First-principles data

We ran r2SCAN on Mg8V5O16 [C2/m] and found that its magnetic moment is 0.00 μB per atom.

When tetragonal F7KRb2Zn2 [I4/mmm, #139] is calculated with r2SCAN, the density is 4.32 g/cm³, the energy above competing phases is 0 meV/atom and the cohesive energy is 3.80 eV/atom.

When the (01-12) surface of Fe6Co [R-3m] is calculated with r2SCAN, the surface energy is 2.64 J/m².

We ran PBEsol+DMFT at 600 K with a fixed double counting, paramagnetic on Ti$_3$SnC$_2$ MAX phase [P6$_3$/mmc, no. 194] and found that its paramagnet's gap by DMFT is 0.0 eV, its mass enhancement by DMFT is 1.12, its electronic heat capacity coefficient γ by DMFT, per formula unit is 5.6 mJ/(mol K²), its largest instantaneous local moment along one axis by DMFT is 1.56 μB and its paramagnet's largest lasting local moment along one axis by DMFT is 0.07 μB.

When GdV2O4 [Pnma] is calculated with HSE06, the theoretical least direct gap is 1.66 eV, the density is 6.96 g/cm³ and the energy above competing phases is 56 meV/atom.

When AuCu3-type ScIn3 [Pm-3m] is calculated with the RPA on formation and cohesion (on r²SCAN's orbitals) (remark: from fcc In), the formation energy by the RPA is -0.33 eV per atom.

We ran r2SCAN on rhombohedral BeGaPSe [R3m, no. 160] and found that its theoretical band gap is 1.91 eV.

We ran SCAN on calcite-type scandium borate [R-3c, no. 167] and found that its density is 3.46 g/cm³. In experiments on it, the density is 3.45 g/cm³ (calcite type).

We ran r2SCAN on ZrCrSi [Pnma] and found that its magnetic moment is 0.00 μB per atom.

We ran PBEsol on tetragonal HfTi$_2$Sb [P4$_2$/mmc, no. 131] and found that its density is 8.91 g/cm³, its energy above competing phases is 94 meV/atom and its states at Fermi level is 1.62 per eV per atom.

We ran derived from diffusion Monte Carlo on cohesion (with LDA's fixed nodes) and from the RPA on formation and cohesion (on r²SCAN's orbitals) on rhombohedral BaAl$_2$O(BO$_3$)$_2$ [R32, no. 155] and found that its shortfall of the RPA's cohesive energy is 0.31 eV per atom.

We ran r2SCAN on orthorhombic dicesium disulfide (Cs$_2$S$_2$) [Immm, no. 71] and found that its bulk modulus is 13 GPa.